formula & system & theory & remark & result \\
\hline
antipolar orthorhombic HfO2 (Pbca) with 6.25 cat.% La, 6.25 cat.% Al and charge-compensating oxygen vacancies (3.12% of O sites) & stress-free, one quasi-random Hf28La2Al2O62 cell & DFT-PBEsol & not checked against measurements & calculated Eg (counting any defect levels) 3.94 eV \\
wurtzite-structure AlN with 16.7% of its cation sites occupied by Sc & stress-free, one quasi-random Al40Sc8N48 cell, lowest unconstrained path found for polarization reversal in 48 formula units & HSE06 on r²SCAN+rVV10 geometries & - & calculated Eg (at the transition state) 4.71 eV \\
the 180° domain wall on (11-20) in wurtzite MgSe & the armchair inversion boundary, at +3% biaxial strain across the polar axis & HSE06 on r²SCAN+rVV10 geometries & not checked against measurements; small changes of the gap are unreliable & calculated Eg (of a single domain, on the supercell's k-mesh) 3.24 eV; calculated Eg (with the walls, on the supercell's k-mesh) 3.20 eV; upward shift of the valence band top from its single-domain position 0.05 eV; CBM shift with respect to the single domain 0.01 eV \\
monoclinic (P21/c) ZrO2 with Si on 6.25% of the cation sites & clamped to the polar phase's (111) plane at 0% biaxial strain, in its own lowest orientation, one quasi-random Zr30Si2O64 cell & DFT-PBEsol & not checked against measurements; the monoclinic phase is strongly distorted & calculated Eg (counting any defect levels) 4.00 eV \\
layered hexagonal (held flat) GaN with compensating vacancies on 4.17% of the cation sites and compensating vacancies on 4.17% of the N sites & stress-free, Ga46N46 cell & DFT (LDA) & the same calculation in HSE06 missed its lab check & calculated Eg (counting any defect levels) 0.54 eV \\
HfO2 in space group Pca2₁ (No. 29) & (101) film at -1% biaxial strain, uniform polarization reversal through the tetragonal structure & HSE06 on r²SCAN+rVV10 geometries & - & calculated Eg (at the transition state) 6.47 eV \\
In-substituted AlN in the layered hexagonal phase, kept flat, with In at 33.3% cation-site occupancy & clamped to the wurtzite phase's (0001) plane at -3% biaxial strain, one quasi-random Al32In16N48 cell & HSE06 on r²SCAN+rVV10 geometries & this method missed its lab check & calculated Eg (counting any defect levels) 2.20 eV \\
monoclinic (P21/c) ZrO2 with uncompensated vacancies on 1.56% of the O sites & clamped to the polar phase's (111) plane at +2% biaxial strain, in its own lowest orientation, Zr32O63 cell & HSE06 on r²SCAN+rVV10 geometries & not checked against measurements & calculated Eg (counting any defect levels) 2.36 eV \\
Pca2₁ Hf0.5Zr0.5O2 with 3.12% Ca on cation sites, compensated by vacancies on 1.56% of O sites & (111) film at -1% biaxial strain, one quasi-random Zr16Hf15CaO63 cell, uniform polarization reversal with the polar and spacer layers swapping roles & HSE06 on r²SCAN+rVV10 geometries & - & calculated Eg (at the transition state) 5.40 eV \\
Gd-substituted GaN in the layered hexagonal phase, kept flat, with Gd at 4.17% cation-site occupancy & stress-free, one quasi-random Ga46Gd2N48 cell & DFT-PBEsol & the same calculation in HSE06 missed its lab check; 4f levels left out & calculated Eg (counting any defect levels) 1.32 eV \\
Zn and Ti co-doped wurtzite GaN (16.7% and 16.7% of cation sites, respectively) & (0001) film at 0% biaxial strain, one quasi-random Ga32Zn8Ti8N48 cell & HSE06 on r²SCAN+rVV10 geometries & this method missed its lab check & calculated Eg (counting any defect levels) 2.47 eV \\
perovskite BaTiO3 with 1 Ca substituting for Ti and 1 O vacancy per 8 formula units & lowest arrangement found, stress-free, space group P1 & HSE06 on r²SCAN+rVV10 geometries & not checked against measurements; a lower form of the perovskite cell exists; functionals give different space groups & calculated Eg 3.83 eV \\